Simulation summary

| crystal | space group | method | remark | ΔH_mix relative to Ba2Li2HfS5 (C2/m) and Ba2Ag2HfS5 (C2/m) [meV/atom] |
|---|---|---|---|---|
| AgBa2HfLiS5 | P-1 | PET-OMat-S+D3(BJ) (machine-learned potential) | doubtful: the cell and its end members may not have kept one structure | 5.870 |